Computed values

Mg6Rh2Pt intermetallic [P-3m1]
functional: PET-OMAD-S (machine-learned potential)
remark: without LO-TO splitting
highest zone-center phonon: 334 cm⁻¹